First-principles data

* HfZrNbN₃ in P6₃mc: optB88-vdW density of states within about 0.4 eV of the Fermi level 0.243 states/eV per atom
* AgIn₂NiSb₂ in F222: LDA density of states within about 0.4 eV of the Fermi level 0.477 states/eV per atom
* W2InGaO8 in Imm2, at 6 GPa: LAK density of states within about 0.4 eV of the Fermi level 0.435 states/eV per atom
* Ta₂Nb₄C₃N₃ in P3m1: LDA density of states within about 0.4 eV of the Fermi level 0.392 states/eV per atom
* HfZr₄MoN₆ in P3m1: r2SCAN+SOC density of states within about 0.4 eV of the Fermi level 0.394 states/eV per atom
* W3Zn2CdGe6 in Fmmm: PBEsol density of states within about 0.4 eV of the Fermi level 0.625 states/eV per atom
* Ag₃Zn₂ in C2/m: PBEsol density of states within about 0.4 eV of the Fermi level 0.253 states/eV per atom, highest zone-centre vibration of the computed cell 191.4 cm⁻¹
* Fe2CoNiPd4P4 in I-42m, +2.25% shear strain between [100] and [001]: mTASK density of states within about 0.4 eV of the Fermi level 0.324 states/eV per atom
* ordered Ti₀.₅Zr₁.₅Cu in P4mm: r2SCAN+D3(BJ) density of states within about 0.4 eV of the Fermi level 0.701 states/eV per atom
* KRbAuBr₃Cl in Pm: r2SCAN density of states within about 0.4 eV of the Fermi level 0.320 states/eV per atom, highest zone-centre vibration of the computed cell 233.3 cm⁻¹, energy of mixing from Rb2AuBr3Cl and K2AuBr3Cl in the Amm2 structure 0.600 meV/atom
* Cd₃SeTe₂ in C2/c: PBEsol density of states within about 0.4 eV of the Fermi level 0.366 states/eV per atom
* Mg₃Y₂Mn in P4/mmm: LDA density of states within about 0.4 eV of the Fermi level 0.939 states/eV per atom, spin polarisation near the Fermi level -10.63 %, largest spin moment on one atom 4.106 μB
* NbV3Ni4 in I4mm: HSE06 density of states within about 0.4 eV of the Fermi level 0.552 states/eV per atom, highest zone-centre vibration of the computed cell 317.5 cm⁻¹, energy of mixing from NbNi and VNi in the P4/nmm structure 27.85 meV/atom
* Mg2CdIr9 in Imm2: LDA density of states within about 0.4 eV of the Fermi level 0.613 states/eV per atom
* Mn₂Pd₃Cu in P4/mmm: PBEsol density of states within about 0.4 eV of the Fermi level 0.466 states/eV per atom, largest spin moment on one atom 3.685 μB
* TaGa₂Al₃ in P-4m2: mBEEF density of states within about 0.4 eV of the Fermi level 0.408 states/eV per atom